| formula | space group | system | functional | remark | surface energy [J/m²] |
|---|---|---|---|---|---|
| HgU2O7 | R-3m | (10-14) surface | r2SCAN+rVV10 | perhaps lowered by a distortion | 1.00 |